CsK2AlO3 (space group C2/m) by r2SCAN meta-GGA -> EFG V_zz (Cs) 4.04 ×10²¹ V/m², asymmetry parameter of the electric field gradient at Cs 0.93, size of the Cs NMR quadrupolar coupling C_Q 0.335 MHz, max. NQR freq. (Cs) 0.065 MHz, EFG V_zz (Al) 2.90 ×10²¹ V/m², asymmetry parameter of the electric field gradient at Al 0.04
monoclinic CsNdP4O12 (space group P21) by r2SCAN meta-GGA -> EFG V_zz (Cs) -5.36 ×10²¹ V/m², asymmetry parameter of the electric field gradient at Cs 0.81, size of the Cs NMR quadrupolar coupling C_Q 0.444 MHz, max. NQR freq. (Cs) 0.088 MHz